Computed values

Q: What does PET-OMat-S+D3(BJ) (machine-learned potential) give for CaZnAsI (space group R-3m)?
A: The elastic tensor component C44 is 12.30 GPa and the νH is 0.251.

Q: What does PBEsol give for Hg2STe (space group I-42d)?
A: The elastic tensor component C44 is 22.65 GPa, the νH is 0.367, the longitudinal acoustic velocity (polycrystalline average) is 2.976 km/s, the polycrystalline shear wave velocity is 1.365 km/s and the Debye characteristic temperature from elastic data is 147.9 K.

Q: What does HSE06 give for Mn₂Bi (space group P4/nmm) (remark: not the ground state; doubtful)?
A: The elastic tensor component C44 is 13.24 GPa, the νH is 0.313, the longitudinal acoustic velocity (polycrystalline average) is 3.229 km/s, the polycrystalline shear wave velocity is 1.683 km/s and the Debye characteristic temperature from elastic data is 199.3 K.

Q: What does PBEsol give for CrAs₂ (space group P6₃/mmc)?
A: The elastic tensor component C44 is 61.91 GPa, the νH is 0.311, the longitudinal acoustic velocity (polycrystalline average) is 5.104 km/s, the polycrystalline shear wave velocity is 2.674 km/s and the Debye characteristic temperature from elastic data is 348.4 K.

Q: What does SevenNet-l3i5 (machine-learned potential) give for YCuNiB₂C (space group I-4m2)?
A: The elastic tensor component C44 is 39.53 GPa, the νH is 0.353, the longitudinal acoustic velocity (polycrystalline average) is 6.115 km/s, the polycrystalline shear wave velocity is 2.912 km/s and the Debye characteristic temperature from elastic data is 436.4 K.

Q: What does MACE-MPA-0 (machine-learned potential) give for TiNbSb (space group I4mm)?
A: The elastic tensor component C44 is 71.84 GPa, the νH is 0.298, the longitudinal acoustic velocity (polycrystalline average) is 5.554 km/s, the polycrystalline shear wave velocity is 2.978 km/s and the Debye characteristic temperature from elastic data is 373.1 K.

Task: estimate the MACE-MPA-0 (machine-learned potential) result for Al5As2Sb3 (space group R-3m).
Answer: elastic tensor component C44 43.01 GPa, νH 0.296, longitudinal acoustic velocity (polycrystalline average) 4.429 km/s, polycrystalline shear wave velocity 2.386 km/s and Debye characteristic temperature from elastic data 285.4 K

Task: estimate the GFN1-xTB (tight binding) result for In₄NP₂As (space group P-4m2).
Answer: elastic tensor component C44 23.31 GPa, νH 0.356, empirical Vickers hardness estimate 3.073 GPa, longitudinal acoustic velocity (polycrystalline average) 4.180 km/s, polycrystalline shear wave velocity 1.974 km/s and Debye characteristic temperature from elastic data 228.5 K

Q: What does PET-OMAD-S (machine-learned potential) give for Ga2Al2B3Sb7 (space group I-4m2)?
A: The elastic tensor component C44 is 43.12 GPa, the νH is 0.274, the empirical Vickers hardness estimate is 5.375 GPa, the longitudinal acoustic velocity (polycrystalline average) is 4.604 km/s, the polycrystalline shear wave velocity is 2.568 km/s and the Debye characteristic temperature from elastic data is 296.4 K.

Task: estimate the HSE06 result for Sr₂Au (space group Fm-3m).
Answer: elastic tensor component C44 1.57 GPa and νH 0.387

Task: estimate the MACE-MPA-0 (machine-learned potential) result for SrMg₂PtPb (space group I4mm) (remark: doubtful: it relaxed to a cell whose proportions differ from the given one's by over 8%).
Answer: elastic tensor component C44 23.67 GPa, νH 0.321, longitudinal acoustic velocity (polycrystalline average) 2.999 km/s, polycrystalline shear wave velocity 1.540 km/s and Debye characteristic temperature from elastic data 173.4 K

Task: estimate the MACE-MPA-0 (machine-learned potential) result for Sc3In2Al (space group P4/mmm).
Answer: elastic tensor component C44 56.24 GPa, νH 0.251, longitudinal acoustic velocity (polycrystalline average) 4.845 km/s, polycrystalline shear wave velocity 2.793 km/s and Debye characteristic temperature from elastic data 330.9 K